Simulation summary

Q: What does PBEsol on HSE06 geometries give for a gold–bismuth defect pair (AuSi–BiSi) in c-Si (charge -1, spin 1/2, about C1 symmetry, nucleus: Si with 3 Si at 2.32 to 2.36 Å and 1 Au at 2.38 Å, with the most spin) (remark: the isotropic part lacks core polarization)?
A: The isotropic ²⁹Si hyperfine coupling a is -72.3 MHz and the axial ²⁹Si hyperfine coupling b (A∥ = a + 2b) is -17.9 MHz.

Q: What does DD-PBE0 on HSE06 geometries give for an aluminum–silicon defect pair (AlSi–SiN) in beta-Si₃N₄ in P6₃/m (charge +1, spin 1/2, on the N site with 3 Si at a mean 1.73 Å, about C1 symmetry, nucleus: Si with 4 N at 1.71 to 1.76 Å, 4.13 Å from the atom with the most spin) (remark: this charge is never the stable one; the isotropic part lacks core polarization)?
A: The isotropic ²⁹Si hyperfine coupling a is -14.1 MHz and the axial ²⁹Si hyperfine coupling b (A∥ = a + 2b) is -1.66 MHz.

Q: What does r²SCAN on HSE06 geometries give for gold replacing silicon (AuSi) in beta-SiC (3C polytype, charge +2, spin 1/2, about C3v symmetry, nucleus: Si with 4 C at 1.87 to 1.88 Å, 5.03 Å from the atom with the most spin, mean of 3 alike) (remark: the isotropic part lacks core polarization)?
A: The isotropic ²⁹Si hyperfine coupling a is -3.90 MHz and the axial ²⁹Si hyperfine coupling b (A∥ = a + 2b) is -1.27 MHz.

Task: estimate the HSE06 result for a gallium–vacancy defect pair (GaSi–VSi) in zinc-blende Si₀.₅Ge₀.₅ in F-43m (an ordered alloy, charge 0, spin 1/2, about C1 symmetry, nucleus: Si with 4 Ge at 2.38 to 2.40 Å, 2.4 Å from the atom with the most spin) (remark: the isotropic part lacks core polarization).
Answer: isotropic ²⁹Si hyperfine coupling a -7.43 MHz and axial ²⁹Si hyperfine coupling b (A∥ = a + 2b) -4.41 MHz